According to r2SCAN meta-GGA, a neutral Cs vacancy (14-fold site) in Cs2Sr2AsSb [P4mm] (24-atom cell) has a mean outward shift of the defect site's first shell of neighbours of -0.088 Å and a largest shift of a host atom of 0.363 Å.
At the r2SCAN meta-GGA level, a neutral Se-site vacancy (site 4 of 6) in monoclinic Hg₄SiSe₆ [Cc, #9] (44-atom supercell, referenced to the pure elements) shows a formation energy of 1.2 eV.
At the r2SCAN meta-GGA level, tetragonal PuOCl [P4/nmm, #129] shows a largest spin moment on one atom of 4.979 μB.
At the HISS level, the monoclinic ordered Cd₀.₄Zn₀.₆S(1 0 0) surface [C2, #5] (film thickness 17.6 Å) shows a calculated smallest direct gap of 2.595 eV.